DFT results

1. BaCaGe in Pnma: r2SCAN with spin–orbit coupling (remark: The undoped crystal's own electrons and holes change the coefficient by 10 μV/K or more up to 10¹⁹ per cm³ at 600 K and up to 10²⁰ at 900 K, and the second set's often at heavier doping and lower temperature too. Those values, of which some even have their sign reversed, hang on the gap, and on giving electrons and holes the same relaxation time. r2SCAN usually makes a gap too narrow. HSE06 gives these bands a gap of 0.68 eV) undoped Seebeck coefficient (a, 600 K) -69 μV/K, undoped Seebeck coefficient (a, 900 K) -74 μV/K
2. PbO (lead(II) oxide) in Pnma: r2SCAN with spin–orbit coupling undoped Seebeck coefficient (900 K) -858 μV/K